Computed values

amorphous In-Ga-Zn oxide (In:Ga:Zn = 1:4:1), Ga atom (bonded to 5 O; to 4 O without the defect; 2.70 Å from the defect) at interstitial H (charge -1; as a hydroxyl; nearest metals Zn at 2.4 Å, Ga at 2.4 Å, Ga at 2.4 Å, Ga at 2.5 Å and Ga at 2.7 Å) / HSE06 on r²SCAN geometries (remark: such values missed their lab check; a learned potential made the glass; metals trap two of the electrons, and in HSE06 such forms are almost never as stable as charge +1; includes a lasting rearrangement of the glass) / C_Q(⁷¹Ga): -9.7 MHz
amorphous oxide of Ga and Zn in the atomic ratio 5:1, Ga atom (bonded to 5 O; 3.43 Å from the defect) at interstitial H (charge +1; as a hydroxyl; nearest metals Ga at 2.3 Å, Ga at 2.8 Å, Ga at 2.9 Å, Zn at 2.9 Å and Ga at 3.1 Å) / r2SCAN (remark: such values missed their lab check; a learned potential made the glass) / C_Q(⁷¹Ga): 23.6 MHz / asymmetry η_Q of the quadrupole coupling tensor: 0.89
a-InGaZnO (In:Ga:Zn = 1:3:6), Ga atom (bonded to 4 O at 1.83 to 1.93 Å), non-defective cell, melt-quench realization 5 / r2SCAN (remark: such values missed their lab check; a learned potential made the glass; the sign means little, as η is near 1) / C_Q(⁷¹Ga): 10.0 MHz / asymmetry η_Q of the quadrupole coupling tensor: 0.94
amorphous oxide of Ga and Zn in the atomic ratio 2:1, Ga atom (bonded to 4 O; 2.68 Å from the defect) at interstitial H (charge +1; as a hydroxyl; nearest metals Ga at 2.4 Å, Zn at 2.5 Å, Zn at 2.6 Å, Ga at 2.7 Å and Ga at 3.0 Å) / r2SCAN (remark: such values missed their lab check; a learned potential made the glass; includes a lasting rearrangement of the glass) / C_Q(⁷¹Ga): 19.2 MHz / asymmetry η_Q of the quadrupole coupling tensor: 0.08
amorphous In-Ga oxide (In:Ga = 1:2), Ga atom (bonded to 5 O; to 4 O without the defect; 2.42 Å from the defect) at interstitial H (charge +1; as a hydroxyl; nearest metals Ga at 2.4 Å, In at 2.6 Å, Ga at 3.1 Å, Ga at 3.2 Å and In at 3.2 Å) / HSE06 on r²SCAN geometries (remark: such values missed their lab check; a learned potential made the glass; includes a lasting rearrangement of the glass) / C_Q(⁷¹Ga): -12.4 MHz
amorphous Ga2O3, Ga atom (bonded to 5 O at 1.84 to 2.10 Å), non-defective cell, melt-quench realization 6 / r2SCAN (remark: such values missed their lab check; a learned potential made the glass; the sign means little, as η is near 1) / C_Q(⁷¹Ga): 15.1 MHz / asymmetry η_Q of the quadrupole coupling tensor: 0.99
amorphous oxide of In and Ga in the atomic ratio 1:5, Ga atom (bonded to 4 O at 1.85 to 1.89 Å), non-defective cell, melt-quench realization 4 / HSE06 on r²SCAN geometries (remark: such values missed their lab check; a learned potential made the glass; the sign means little, as η is near 1) / C_Q(⁷¹Ga): -12.5 MHz
amorphous oxide of In and Ga in the atomic ratio 1:1, Ga atom (neighbours O at 1.89, 1.90, 1.92 and 1.92 Å; H at 1.74 Å; nearest metal In at 2.97 Å; 1.74 Å from the defect) at interstitial H (charge -1; as H on metal; nearest metals Ga at 1.7 Å, In at 1.9 Å, Ga at 2.9 Å, Ga at 3.0 Å and In at 3.5 Å) / r2SCAN (remark: such values missed their lab check; a learned potential made the glass; usually not the lowest form at this charge) / C_Q(⁷¹Ga): 9.7 MHz / asymmetry η_Q of the quadrupole coupling tensor: 0.34